Simulation summary

MS1 predicts that niobium-site molybdenum (Mo_Nb) in KNaLaNbO5 (space group P4/nmm, No. 129) (1 out of 4) has a cell spin magnetic moment of 1 μ_B.